Within PET-OMat-S (machine-learned potential), AgSiSb (R3m) is found to have a lowest optical phonon at the zone centre (negative if imaginary) of 60.13 cm⁻¹.
Ta2VCN2 (Pm) was studied in MS-PBEl, where its formation energy equals -0.67 eV per atom.